AM05 predicts that TaPd [P4/mmm] has a density of states within about 0.2 eV of the Fermi energy of 0.764 states/eV per atom and a mean carrier speed at the Fermi energy of 5.285 10⁵ m/s.
DFT (PBEsol) gives the (001) surface of Ti2MoGe6 [C222] (d_slab = 13.4 Å) an E_vac − E_F of 3.99 eV.